Compound	Symmetry	Case	Method	Remark	Result
surface step Si2H6* + Br* ⟶ SiH3SiH2* + HBr* on NbSi2(10-12) terminated by Si	-	-	rev-vdW-DF2	not checked against measurements	reaction energy (each species adsorbed separately) 0.75 eV
freestanding ZrO2 membrane with (101) faces and 3 cation layers, derived from the monoclinic P21/c polymorph	-	pristine surface	r²SCAN+rVV10	not checked against measurements; it may have no barrier to the lower form; only metastable; the k-mesh can miss a band edge	electron affinity (from the bulk band edge, mean of both faces) 3.42 eV
molecule of O2 occupying an interstice of a low-density amorphous InGaZnO4 network (mass density 5.24 g/cm³)	-	void-adjacent site where it sits as triplet O2 in charge state 0, neither O bonded to a metal	DFT-HSE06	a learned potential made the glass; not checked against measurements, and a related check on crystals missed; one site in one model	transition level below conduction band (0/-2) 0.34 eV; transition level below conduction band (0/-1) 0.40 eV; transition level below conduction band (-1/-2) 0.27 eV
dissociative electron attachment to gas-phase HfCl4(OH2) yielding Cl⁻ and HfCl3(OH2)	-	-	B2GP-PLYP-D3(BJ)//ωB97X-D3(BJ)	not checked against measurements	thermochemical threshold energy at 0 K 1.68 eV
freestanding HfO2 thin film with (111) orientation and 5 cation layers derived from the R3 bulk structure	-	indexed on a 5.1 × 5.1 × 5.1 Å cell, at +1.5% biaxial strain, bare, faces named by its polarization as cut	r²SCAN+rVV10	not checked against measurements; the film left that phase as it relaxed, and what it became depends on the search	excess stress per face along the cell's 7.24 Å edge (positive if tensile) -0.37 N/m; excess stress per face perpendicular to the cell's 7.24 Å edge (positive if tensile) 1.89 N/m; magnitude of the shear excess stress per face along the cell's 7.24 Å edge 1.38 N/m
α-quartz SiO2	P3221	interstitial Cu, net spin 1 μB at charge +2 and 0 μB at charge +1, in a metastable form at charge +1	DFT-r2SCAN	such values missed their lab check	effective phonon energy (charge +2, along the +2/+1 configuration coordinate) 24 meV; relaxation energy (charge +1, from the geometry of charge +2) 1.21 eV; Huang Rhys factor (charge +1, from the geometry of charge +2) 43; effective phonon energy (charge +1, along the +2/+1 configuration coordinate) 22 meV; emission width at 0 K (electron capture at charge +2) 0.58 eV
a-Ta48Al12C40	-	generated by the melt-quench method, ionic motion neglected	r²SCAN + Kubo-Greenwood on PBEsol geometries	this method missed its lab check on glasses; some light atoms bonded to each other; one sample is partly crystalline; a learned potential made the glass	residual resistivity 209 μΩ cm
single Hf adatom on a free-standing pristine 1T-SnS2 monolayer	-	-	rev-vdW-DF2 on r²SCAN+rVV10 geometries	not checked against measurements; assumes that the spin changes freely	barrier to pass through the sheet from its deepest site 3.68 eV
SiHI adsorbate on the Ni/Si-terminated NiSi(111) facet	-	-	rev-vdW-DF2	-	shortest bond from adsorbate Si to surface Si 2.36 Å; Si-H bond length within the adsorbate 1.50 Å; Si-I bond length within the adsorbate 2.50 Å
the aqueous cleavage of the Si-O bond of Si(CH3)2(CH2OC(O)(C(CH3)(=CH2)))-OCH3 by acid hydrolysis with H3O⁺	-	3 further explicit waters, etchant at 1 mol/L, associative path	ωB97M-V/SMD//B3LYP-D4	this method missed its lab check	electronic energy of the reactant complex relative to the separated reactants -50.9 kJ/mol; electronic energy of the first transition state relative to the separated reactants (Si-O forms and H transfer) -27.3 kJ/mol; electronic energy of the intermediate relative to the separated reactants (adduct) -33.9 kJ/mol; electronic energy of the second transition state relative to the separated reactants (Si-O breaks and H transfer) -18.0 kJ/mol; electronic energy of the product complex relative to the separated reactants -52.7 kJ/mol
Re at the Σ7 symmetric tilt grain boundary of bcc Mo with boundary plane (321) and tilt axis [-111]	-	solute swapped for a Mo atom 2.0 Å from the plane of the boundary, one per 0.93 nm² of boundary area	DFT-r2SCAN	this method missed its lab check	segregation energy from a substitutional site in bulk Mo (negative if bound) -0.14 eV
clean (110) facet of W	-	reaction MoCl5 → MoCl4* + Cl* at a full inhibitor layer of (dimethylamino)dimethyl(octyl)silane (bound by SiMe2(nOct)(NMe2) → SiC11H26N* + CH3*; 1.3 per nm²), less one molecule per cell,, in-plane cell area 1.48 nm², pressure of the gas 10 Pa	transition-state theory on r²SCAN+rVV10	not checked against measurements; from a constrained structure, not a true saddle; other bonds change too; the inhibitors move aside, over an unknown barrier; the product can fall back, so it assumes a further step that takes 1 s; with estimated vibrations	log10 of the net rate per site in s⁻¹, ignoring competing reactions (250 °C) 2.1; log10 of the net rate per site in s⁻¹, ignoring competing reactions (400 °C) 1.9; log10 of the net rate per site in s⁻¹, ignoring competing reactions (550 °C) 1.7
bixbyite In2O3	Ia-3	Zn on In's site next to a vacancy of O, charge +1, on the In site with 6 O at 2.13 to 2.23 Å, atom: In with 5 O at 2.09 to 2.15 Å, 2.4 Å from the defect	DFT-r2SCAN	-	Bader charge of In (ground state) 1.87 e; change in the Bader charge of In (from the perfect crystal) -0.07 e
vdW heterobilayer (top layer PtSe2, bottom layer GaSe, parallel orientation, AbbA CaB stacking)	-	stacking written from the bottom layer up, anion sites capitalized, lattice mismatch fully accommodated by strain	optB86b-vdW	not checked against measurements	valence band maximum relative to the vacuum above -5.576 eV; conduction band minimum relative to the vacuum above -4.487 eV
imidazole adsorbed on amorphous Si3N4 with 4.3 NH2 and 4.3 NH per nm²	-	molecular adsorbate, areal density 0.86 nm⁻²	rev-vdW-DF2//r²SCAN+rVV10	not checked against measurements; one small patch, and a learned potential made the glass; the surface is metastable, as it has a lower form	adsorption energy (negative if bound) -0.90 eV
tantalum-doped SnO2 (P42/mnm) with [Ta_Sn] = 5.7×10²⁰ cm⁻³ (2.08% of that sublattice)	-	periodic dopants in charge state q = 0, undoped lattice parameters from r2SCAN, w/o SOC	DFT-r2SCAN	the same calculation in HSE06 missed its lab check	Fermi level above the valence band edge 2.718 eV; rise of the absorption edge 1.060 eV; optical effective mass of the electrons 0.350 m_e; unscreened plasma energy 1.50 eV
N2H4 adsorbed on CH3-terminated Si(111), with one CH3 on each top Si atom	-	molecular adsorbate, areal density 0.87 nm⁻²	rev-vdW-DF2//r²SCAN+rVV10	not checked against measurements	adsorption energy (negative if bound) -0.19 eV
uncovered (111) face of iridium	-	surface Ir atom (bonded to H and 9 Ir, and to Ge of the adsorbate; 0.1 Å above the adsorbate-free surface's top heavy atom; one of 3 alike) beside reacted GeH4 (split into GeH (on Ir) and 3 × H (on Ir)), surface coverage 0.98 nm⁻²	PBEsol ΔSCF on r²SCAN+rVV10 geometries	its lab check passed, but had no case like this; other products may be lower	core-level Ir 4f7/2 binding energy (from the Fermi level, calibrated to one measured line) 60.48 eV; core-level Ir 4f7/2 binding-energy shift (relative to the substrate's own line) -0.33 eV
the gas-phase dissociative ionization e⁻ + Ge(NHMe)4 → Ge(NHMe)3 + NHMe⁺ (rearranged) + 2 e⁻	-	-	B2GP-PLYP-D3(BJ)//ωB97X-D3(BJ)	not checked against measurements	thermochemical threshold energy at 0 K 9.40 eV
a free-standing (0001) film of 2 cation layers cut from wurtzite (P63mc) ZnO	-	bare, faces named by its polarization as cut	r²SCAN+rVV10	not checked against measurements; the film left that phase as it relaxed, and what it became depends on the search	excess stress per face along the cell's 3.23 Å edge (positive if tensile) -3.06 N/m; excess stress per face perpendicular to the cell's 3.23 Å edge (positive if tensile) -3.06 N/m; magnitude of the shear excess stress per face along the cell's 3.23 Å edge 0.00 N/m
Al(CH3) on Rh(211)	-	-	rev-vdW-DF2	this method missed its lab check	formation energy (against Al(s), CH4(g) and H2(g)) -2.00 eV
the gas-phase reaction SiH3(NHtBu) → SiH2 + tBuNH2	-	-	transition-state theory on r²SCAN-D4//PBE0-D3(BJ)	not checked against measurements; the saddle lies below the separated products	log10 of the high-pressure rate constant in s⁻¹ (200 °C) -16.5; log10 of the high-pressure rate constant in s⁻¹ (300 °C) -11.3; log10 of the high-pressure rate constant in s⁻¹ (400 °C) -7.6
amorphous indium gallium zinc oxide with an atomic ratio of In:Ga:Zn = 1:3:2	-	O atom (bonded to 1 Ga and 2 Zn at 1.81 to 1.96 Å), defect-free quenched configuration #3	HSE06 on r²SCAN geometries	such values missed their lab check; a learned potential made the glass; the sign means little, as η is near 1	quadrupole coupling C_Q of ¹⁷O -3.76 MHz
the gas-phase reaction ScCp3 → ScCp2 + Cp	-	-	a collision-limit estimate on ωB97M(2)//PBE0-D3(BJ) with Lindemann falloff	not checked against measurements	log10 of an upper bound on the rate constant in s⁻¹ (300 °C, in 100 Pa of N2) -7.1
formation of SiCl2FSiF3 from SiF4 and SiCl2 via gas-phase insertion	-	-	r²SCAN-D4//ωB97X-D3(BJ)	the same calculation in ωB97M-V missed its lab check on activation energies	activation enthalpy at 298 K (from separated reactants, singlet path) 53.8 kJ/mol
Se at the Σ9 (221)[1-10] symmetric tilt grain boundary in fcc Cu	-	substituting for Cu 3.4 Å from the boundary plane, one solute atom per 0.77 nm²	DFT-r2SCAN	this method missed its lab check	segregation energy from a substitutional site in bulk Cu (negative if bound) 0.02 eV
gas-phase dissociation BBr3(SMe2) → BBr2(SMe2) + Br	-	-	PBE0-D3(BJ)//ωB97X-D3(BJ)	not checked against measurements	bond dissociation energy at 0 K 3.85 eV
metathesis reaction Ni(CH2CHCH2)2 + Al(CH3)3 → Ni(CH2CHCH2)(CH3) + Al(CH2CHCH2)(CH3)2 in the gas phase	-	-	ωB97M-V on a saddle from the learned potential OrbMol-v2	not checked against measurements; DFT didn't confirm this saddle	transition-state electronic energy relative to the separated reactants (singlet path, step 1 of 2) -27.0 kJ/mol
reaction MoH2Cp2* → MoH2(cyclo[CCHCHCHCH])(Cp)* + H* on Mo/N-terminated β-Mo2N(001)	-	-	optB88-vdW//rev-vdW-DF2	this method puts whole depositions too far uphill	reaction energy (each species adsorbed separately) -0.23 eV
reaction TiCp2* + H* → Ti(Cp)* + CpH* on Al-terminated Al3Ti(110)	-	-	RPBE//rev-vdW-DF2	a bond is so stretched that an adsorbate may be little more than its pieces; a lower path, on which other bonds change too, may exist; the barrier may be far too high, as the path may not begin at the reactant's lowest pose; the path may not begin at the reactant's pose; DFT didn't follow the whole path	activation barrier from the separately adsorbed reactants 0.66 eV
rock salt AlN with Mg on 4.17% of the cation sites and Hf on 4.17% of the cation sites	-	stress-free, one quasi-random Al44Mg2Hf2N48 cell	HSE06 on r²SCAN+rVV10 geometries	not checked against measurements	highest filled level relative to the wurtzite phase's (aligned at the anions) 0.76 eV; lowest empty level relative to the wurtzite phase's (aligned at the anions) -0.20 eV
RuSi	Pm-3m	free-standing 1.02 nm thick (100) film, 7 atomic layers, both faces Si-terminated	PBEsol on rescaled r²SCAN geometries	functionals differ widely on its moments	largest atomic magnetic moment 0.00 μB